DFT results

Calculations on Zn interstitial near the interface of noncrystalline SiO2 on noncrystalline InGaZnO4 (model 2) (3.9 Å into the amorphous SiO2 from interface 2, bonded to 3 O at charge +2, unbonded at charge 0) with HSE06 (remark: one site in one model; one charge is only metastable; not converged with the cell's size; its depth differs with its charge; this method missed its lab check) yield a (+2/+1) charge transition level above the VBM of amorphous InGaZnO4 of 4.11 eV, a (+2/+1) charge transition level below the CBM of amorphous InGaZnO4 of -1.49 eV, a (+2/+1) charge transition level above the VBM of amorphous SiO2 of 5.05 eV, a (+2/+1) charge transition level below the CBM of amorphous SiO2 of 2.42 eV, a (+2/0) charge transition level above the VBM of amorphous InGaZnO4 of 3.77 eV and a (+2/0) charge transition level below the CBM of amorphous InGaZnO4 of -1.15 eV.

With r2SCAN, we obtain for substitutional Mg on an Ga site near the amorphous Al2O3/amorphous InGaZnO4 interface (interface 2, depth 0.2 Å into a-InGaZnO4, 5 oxygen neighbors) (remark: one site in one model; the glass itself may hold the carrier; involves a charge at which the stack's own anions bond to each other; the same calculation in HSE06 missed its lab check) a (+1/-1) charge transition level above the VBM of amorphous InGaZnO4 of 0.76 eV.